Calculated properties

Calculations on Ni5SrAs3 [Cmcm] with r2SCAN meta-GGA yield a net moment of 0.0 μB/atom.
Calculations on K2LiFeH6 [Fm-3m] with r2SCAN meta-GGA yield an energy of formation of -0.2 eV/atom.